Calculated properties

We ran LDA on r2SCAN+rVV10 geometries on (0001)-oriented wurtzite Al0.67Sc0.33N between shorted (111)-oriented aluminum electrodes (8 cation planes thick, ordered alloy with zigzag chains of the rarer cation, fcc Al strained to fit the film, abrupt single-domain model, with 1/3 N removed for each outermost cation at its top interface, polarized away from the top interface) (remark: not checked against measurements; an electrode reconstructed in the reference capacitor; includes any change in the interface's reconstruction) and found that its energy change from the stoichiometric interface (relative to N2 at 0 K, uncorrected) is 3.69 eV per N removed.